Computed values

otherwise clean Si(001)-2×1, reaction SiH2Cl* → SiH2* + Cl* (decomposition of an adsorbed fragment; the group's Cl moves to a surface Si atom that is two bonds from its site, and its Si atom bonds to a surface Si atom that is bonded to its site) at neighbouring atoms of two dimers in one row (Si-SiH2Cl and Si-Cl), 2.36 nm² cell by transition-state theory on rev-vdW-DF2//r2SCAN+rVV10 (remark: r2SCAN+rVV10 missed its lab check on barriers; a spin crossing wasn't calculated; its electronic state is in doubt) -> log10 of the rate constant of crossing the barrier in s⁻¹ (400 °C) 8.1, log10 of the rate constant of crossing the barrier in s⁻¹ (600 °C) 9.0, log10 of the rate constant of crossing the barrier in s⁻¹ (800 °C) 9.6, log10 of the rate constant of crossing the barrier in s⁻¹ (1000 °C) 10.0
amorphous SiO2 with 4.1 OH per nm², etch step (*O)3Si(OH) + HF(g) + H2O(g) → (*O)3SiF + H2O(g) + H2O(g) (HF replacing OH, with H2O as the proton's relay), at a site where one Si atom starts bonded to O at 1.60, O at 1.63, O at 1.64, O at 1.64 Å, 1.45 nm² cell by transition-state theory on rev-vdW-DF2//r2SCAN+rVV10 (remark: r2SCAN+rVV10 missed its lab check on barriers; one patch of a glass that a learned potential made; one site of one small amorphous model; the products lie above the transition state; the surface is metastable, as it has a lower form) -> log10 of the rate constant of crossing the barrier in s⁻¹ (from the adsorbed state, 25 °C) -1.5, log10 of the rate constant of crossing the barrier in s⁻¹ (from the adsorbed state, 250 °C) 4.4, log10 of the rate constant of crossing the barrier in s⁻¹ (from the adsorbed state, 600 °C) 7.5